First-principles data

When gaseous IrH(SiH3)Cp(CO) is calculated with ωB97X-D3(BJ), the total dipole moment is 4.08 D.